Computed values

* gaseous AlH2I, name: dihydridoiodoaluminium: ωB97X-D3(BJ) Al-H distance (center to ligand) 1.572 Å, Al-I distance 2.451 Å, H-Al-H angle 124 degrees, H-Al-I angle 118 degrees
* gaseous AlH(OMe)⁺, singlet, cation of: hydrido(methoxo)aluminium: ωB97X-D3(BJ) Al-H distance (center to ligand) 1.540 Å, Al-O distance 1.591 Å, H-Al-O angle 180 degrees
* homogeneous gas reaction in which AlH(CH3)2 and SiH2I2 swap ligands to yield Al(CH3)2I and SiH3I: ωB97X-D3(BJ) Al-H distance (reacting bond in the first reactant) 1.59 Å, Al-H Mayer bond order (reacting bond in the first reactant) 0.94, Hirshfeld charge on the Al in the first reactant 0.55 e, Si-I distance (reacting bond in the second reactant) 2.41 Å, Si-I Mayer bond order (reacting bond in the second reactant) 1.18, Hirshfeld charge on the Si in the second reactant 0.24 e
* gaseous AlH2Et, name: ethyldihydridoaluminium: ωB97X-D3(BJ) Al-H distance (center to ligand) 1.588 Å, Al-C distance (center to ligand) 1.956 Å, smallest C-Al-H angle 120 degrees, largest C-Al-H angle 121 degrees, H-Al-H angle 119 degrees
* gaseous AlHCl2⁻, doublet, anion of: dichlorohydridoaluminium: ωB97X-D3(BJ) Al-H distance 1.618 Å, Al-Cl distance (center to ligand) 2.214 Å, Cl-Al-Cl angle 107 degrees, Cl-Al-H angle 108 degrees
* gaseous AlH2Cl⁻, doublet, anion of: chlorodihydridoaluminium: ωB97X-D3(BJ) Al-H distance (center to ligand) 1.627 Å, Al-Cl distance 2.240 Å, Cl-Al-H angle 107 degrees, H-Al-H angle 112 degrees
* gaseous AlH(NMe2)⁻, singlet, anion of: (dimethylamido)hydridoaluminium: ωB97X-D3(BJ) Al-H distance (center to ligand) 1.704 Å, Al-N distance 1.866 Å, H-Al-N angle 95 degrees
* product complex (PC) for the ligand exchange SiH2Cl2(g) + Al(CH3)3(g) → SiHCl2CH3(g) + AlH(CH3)2(g), singlet spin state: ωB97X-D3(BJ) Al-H distance (bond that the reaction forms) 1.61 Å, Al-H Mayer bond order (bond that the reaction forms) 0.87
* the gas-phase protolysis AlH(CH3)2 + CH3OH → Al(CH3O)(CH3)2 + H2: ωB97X-D3(BJ) Al-H distance (reacting bond in the first reactant) 1.59 Å, Al-H Mayer bond order (reacting bond in the first reactant) 0.94, Hirshfeld charge on the Al in the first reactant 0.55 e, H-O distance (reacting bond in the second reactant) 0.96 Å, H-O Mayer bond order (reacting bond in the second reactant) 0.98
* gaseous AlH(SMe)⁺, singlet, cation of: hydrido(methanethiolato)aluminium: ωB97X-D3(BJ) Al-H distance (center to ligand) 1.548 Å, Al-S distance 2.087 Å, H-Al-S angle 178 degrees
* homogeneous gas reaction in which AlCl3 and BH3 swap ligands to yield AlHCl2 and BH2Cl: ωB97X-D3(BJ) Al-H distance (new bond in the first product) 1.56 Å, Al-H Mayer bond order (new bond in the first product) 0.96, Hirshfeld charge on the Al in the first product 0.54 e
* gaseous AlH2(OH2), name: aquadihydridoaluminium: ωB97X-D3(BJ) Al-H distance (center to ligand) 1.610 Å, Al-O distance 2.073 Å, H-Al-H angle 117 degrees, H-Al-O angle 93 degrees